Computed values

We ran PBEsol+DMFT on vanadium manganese tin silicide (V<sub>2</sub>MnSn<sub>5</sub>Si) (C2, monoclinic) (under biaxial strain of +3.6% in the (001) plane) and found that its largest local d moment surviving at long times in the paramagnet is 3.113 Bohr magnetons and its largest instantaneous d-electron local moment is 3.341 Bohr magnetons. We ran OFR2 on nickel manganese tantalum oxide (Ni<sub>2</sub>MnTaO<sub>6</sub>) (R3, rhombohedral) and found that its magnetic moment per atom is 0.40 μB per atom.